{"compound": "SnPb2SiO8", "space_group": "Immm", "method": "PET-OMAD-S (machine-learned potential)", "remark": "without LO-TO splitting", "maximum zone-center phonon frequency (no LO-TO splitting) [cm^-1]": 732}
{"compound": "Mo1 V3 W1", "space_group": "Cmcm, No. 63", "method": "vdW-DF-cx", "remark": "doubtful: it includes the strain energy of another functional's geometry", "energy of mixing ΔE_mix (reference states: V3W2 and V3Mo2, both in space group I4/mmm) [meV per atom]": 2.947}